## Co5Pd (space group P-3m1), (10-10) surface, 6.6 Å film
HISS results
theoretical band gap: 0.0 eV

## Ru3Co3CuNi (space group Pmm2)
DFT (PBEsol) results
lattice constant a: 4.124 Å
lattice constant b: 5.107 Å
lattice constant c: 4.452 Å
density: 10.67 g/cm³
mean distance to the nearest neighbour: 2.495 Å
mean distance from Cu to its 12 nearest neighbours: 2.548 Å

## Mg15Y (space group P-6m2), point defect Cd_{Mg} (site 1 of 5), 1 in 45
DFT-LDA results
density of states within about 0.4 eV of the Fermi level: 0.428 states/eV per atom

## Au3Sb2 (space group P21/c)
WC results
density of states within about 0.4 eV of the Fermi level: 0.360 states/eV per atom